| Crystal | Space group | System | Theory | Remark | Result |
|---|---|---|---|---|---|
| Hf4S4TeSe3 | - | ultrathin sheet | DFT (r2SCAN) | - | mean distance to the nearest neighbour 2.599 Å; height between the outermost atoms 3.483 Å; lattice constant a 7.453 Å; lattice constant b 12.89 Å; mean distance from Se to its 3 nearest neighbours 2.662 Å; mean distance from Te to its 3 nearest neighbours 2.886 Å |
| WMoSTe3 | Cm | sheet, 3 layers | PBE+D3(BJ) | - | mean distance to the nearest neighbour 2.564 Å; height between the outermost atoms 17.30 Å; mean spacing of the layers 6.766 Å |
| YLuO3 | P3m1 | (11-20) surface, 7.2 Å film | DFT-PBEsol | - | mean distance to the nearest neighbour 2.122 Å; distance between the film's outermost nuclei 5.689 Å; shortest distance between two atoms 2.046 Å |
| potassium lanthanum hafnium oxide (KLaHf2O6) | I-42m, No. 121 | (100) surface, 8.5 Å thick | DFT-PBEsol | - | mean distance to the nearest neighbour 2.115 Å; distance between the film's outermost nuclei 7.635 Å; shortest distance between two atoms 1.945 Å |
| Mo2As2O | R-3m | (0001) surface, 6.3 Å film | DFT-PBEsol | - | mean distance to the nearest neighbour 2.093 Å; distance between the film's outermost nuclei 4.793 Å; shortest distance between two atoms 1.816 Å |
| Sb4Se3Te3 | C2/m | (010) surface, 4.1 Å film | DFT-PBEsol | - | mean distance to the nearest neighbour 2.635 Å; distance between the film's outermost nuclei 2.551 Å; shortest distance between two atoms 2.551 Å |
| hcp iron(11-20) surface | - | 3.6 Å thick | DFT-PBEsol | doubtful | mean distance to the nearest neighbour 2.218 Å; distance between the film's outermost nuclei 2.206 Å; shortest distance between two atoms 2.206 Å |
| potassium sodium telluride (KNaTe) | Pnma, No. 62 | (001) surface, 14.1 Å thick | DFT-PBE | - | mean distance to the nearest neighbour 3.211 Å; distance between the film's outermost nuclei 12.66 Å; shortest distance between two atoms 3.016 Å |
| Heusler Co2MnGa | Fm-3m | (110) surface, 8.0 Å film | DFT-PBEsol | - | mean distance to the nearest neighbour 2.402 Å; distance between the film's outermost nuclei 6.315 Å; shortest distance between two atoms 2.348 Å |
| W4Ag intermetallic | Fmmm, No. 69 | (010) surface, 4.5 Å thick | DFT-PBE | - | mean distance to the nearest neighbour 2.622 Å; distance between the film's outermost nuclei 2.604 Å; shortest distance between two atoms 2.475 Å |
| HfSeTe | P3m1 | sheet, 5 layers | PBE+D3(BJ) | - | mean distance to the nearest neighbour 2.734 Å; height between the outermost atoms 28.99 Å; mean spacing of the layers 6.433 Å |
| Si2GeN4(010) surface | P2_1/m, No. 11 | 6.0 Å thick | DFT-PBE | - | mean distance to the nearest neighbour 1.706 Å; distance between the film's outermost nuclei 4.995 Å; shortest distance between two atoms 1.623 Å |
| Ti6GaAl5 intermetallic | C2/m, No. 12 | (001) surface, 17.8 Å thick | DFT-PBEsol | - | mean distance to the nearest neighbour 2.770 Å; distance between the film's outermost nuclei 15.76 Å; shortest distance between two atoms 2.749 Å |
| ordered Zr0.5Hf0.5Se2(100) surface | I-4m2, No. 119 | 7.9 Å thick | DFT-PBEsol | - | mean distance to the nearest neighbour 2.544 Å; distance between the film's outermost nuclei 6.425 Å; shortest distance between two atoms 2.465 Å |
| LuAP(11-20) surface | R3c, No. 161 | 5.2 Å thick | DFT-PBE | - | mean distance to the nearest neighbour 1.923 Å; distance between the film's outermost nuclei 4.399 Å; shortest distance between two atoms 1.816 Å |
| 2H-copper indium oxide(11-20) surface | - | 6.6 Å thick | DFT-PBEsol | - | mean distance to the nearest neighbour 1.892 Å; distance between the film's outermost nuclei 5.024 Å; shortest distance between two atoms 1.812 Å |
| GaN | - | (10-10) film, about 11 Å thick, with Al for the outermost Ga | DFT-PBE | - | mean distance to the nearest neighbour 1.891 Å; height between the outermost atoms 9.120 Å; distance from a replaced site to the nearest atom of the rest of the film 1.783 Å |
| Y2GaInN4 | R-3m | (11-20) surface, 8.4 Å film | DFT (r2SCAN) | - | mean distance to the nearest neighbour 2.127 Å; distance between the film's outermost nuclei 7.065 Å; shortest distance between two atoms 1.966 Å |
| strontium gallium tantalate(100) surface | I4/m, No. 87 | 11.1 Å thick | DFT (r2SCAN) | - | mean distance to the nearest neighbour 2.031 Å; distance between the film's outermost nuclei 10.47 Å; shortest distance between two atoms 1.810 Å |
| ordered Zr0.5Ti0.5Sn(100) surface | Pmn2_1, No. 31 | 6.3 Å thick | DFT-PBEsol | - | mean distance to the nearest neighbour 2.803 Å; distance between the film's outermost nuclei 4.772 Å; shortest distance between two atoms 2.724 Å |
| PbAl2HfO6 | P-3m1 | (11-20) surface, 7.0 Å film | DFT-PBE | - | mean distance to the nearest neighbour 1.909 Å; distance between the film's outermost nuclei 5.527 Å; shortest distance between two atoms 1.712 Å |
| ordered NiGe0.5Si0.5(010) surface | Pmc2_1, No. 26 | 17.2 Å thick | DFT-PBE | - | mean distance to the nearest neighbour 2.309 Å; distance between the film's outermost nuclei 15.72 Å; shortest distance between two atoms 2.230 Å |
| ordered In0.5Ga0.5N(010) surface | Pmc2_1, No. 26 | 11.7 Å thick | DFT-PBEsol | - | mean distance to the nearest neighbour 1.978 Å; distance between the film's outermost nuclei 9.585 Å; shortest distance between two atoms 1.932 Å |
| CoRu intermetallic | P4/mmm, No. 123 | (110) surface, 7.2 Å thick | DFT-PBEsol | - | mean distance to the nearest neighbour 2.440 Å; distance between the film's outermost nuclei 5.365 Å; shortest distance between two atoms 2.408 Å |